Calculated properties

According to PET-OMAD-S (machine-learned potential), the (110) surface of CuSnP2 in I-42d (3.9 Å film) has a surface energy of 0.8 J m⁻².
According to PBEsol, a (001) slab of rock salt ScN (6.8 Å slab) (remark: doubtful: it includes the strain energy of another functional's geometry) has a surface energy of 1.4 J m⁻².